Experimentally, PbS (Fm-3m) has an ionisation energy of 5 eV (photoemission threshold). Calculations on the (001) face of galena (lead sulphide) (5.9 Å film) with DFT-PBEsol yield an ionization potential (IP) of 4.43 eV.
With DFT-PBE, we obtain for the (001) wolframite-type scandium orthotantalate surface (10.2 Å film) an ionization potential (IP) of 6.54 eV.
Calculations on a freestanding sheet of CdI2-type hafnium(IV) sulfide (1 layer) with r2SCAN+rVV10 yield an ionization potential (IP) of 6.67 eV.
With HSE06@PBE, we obtain for the (001) SnGeO4 surface (P21/c) (7.6 Å film) an ionization potential (IP) of 8.62 eV.
In the lab, In2O3 (Ia-3) shows an ionisation energy of 8.15 eV. Calculations on the (0001) surface of corundum-type In2O3 (R-3c) (12.1 Å film) with DFT-PBE yield an ionization potential (IP) of 6.31 eV.
Calculations on the (100) NaYBi surface (I4/mmm) (4.8 Å film) with DFT-PBEsol yield an ionization potential (IP) of 2.86 eV.
With DFT-r2SCAN, we obtain for the (11-20) R8 elemental silicon surface (R-3) (16.4 Å film, hydrogen-capped) an ionization potential (IP) of 4.48 eV.
Calculations on the (10-10) Ge3Si surface (P63mc) (10.3 Å film, hydrogen-capped) with HSE06@PBE yield an ionization potential (IP) of 4.75 eV.
With DFT-PBEsol, we obtain for the (0001) beta-trisilicon tetranitride surface (P63/m) (4.4 Å film) an ionization potential (IP) of 5.88 eV.
Calculations on the (11-20) Ga4P2AsSb surface (R3m) (8.0 Å film) with DFT-r2SCAN yield an ionization potential (IP) of 5.18 eV.
With DFT-PBE, we obtain for a freestanding sheet of TlGaSSe (remark: doubtful) an ionization potential (IP) of 5.34 eV.
Calculations on a neutral Se vacancy (site 2 of 3) in a sheet of Sb4SSe5 (20-atom cell) with DFT-PBE yield an ionization potential (IP) of 4.82 eV.
With DFT-PBEsol, we obtain for the (10-10) surface of PbCdTe2 (R-3m) (7.8 Å film) an ionization potential (IP) of 4.87 eV.
With PBE0@PBE, we obtain for the (111) trimagnesium diphosphide surface (Pn-3m) (13.9 Å film) an ionization potential (IP) of 5.00 eV.
With DFT-HSE06, we obtain for a freestanding sheet of Ge2AsP an ionization potential (IP) of 5.82 eV.
With DFT-PBEsol, we obtain for a freestanding sheet of BiSbSe2Te (R3m) (3 layers) an ionization potential (IP) of 5.26 eV.
With PBE+D3, we obtain for a freestanding sheet of AsP (C2) (3 layers) an ionization potential (IP) of 4.28 eV.
Calculations on the (11-20) surface of ilmenite-type MgSnO3 (R-3) (5.2 Å film) with r2SCAN+D3(BJ) yield an ionization potential (IP) of 7.08 eV.
With DFT (LDA), we obtain for the (110) NaCl-type lithium hydride surface (5.7 Å film) an ionization potential (IP) of 4.61 eV.
With HSE06@PBE, we obtain for a (0001)-oriented film of silicon(IV) oxide (about 9 Å thick, with S for the outermost O) an ionization potential (IP) of 7.98 eV.
Calculations on a freestanding sheet of BiSbSe3 (R3m) (3 layers) with optB86b-vdW (remark: doubtful) yield an ionization potential (IP) of 5.51 eV.
In the lab, SnS2 (P-3m1) shows an ionisation energy of 6.44 eV (single crystal, 300 K, slight surface contamination, possible band bending, XPS). With DFT-PBE, we obtain for the (110) stannic sulfide surface (I-42d) (6.5 Å film) an ionization potential (IP) of 6.56 eV.
Calculations on the (110) α-zinc(II) chloride surface (5.8 Å film) with PBE+D3 yield an ionization potential (IP) of 7.33 eV.
Calculations on the (010) surface of LiInSe2 (Pna21) (12.8 Å film) with PBE0@PBE yield an ionization potential (IP) of 7.07 eV.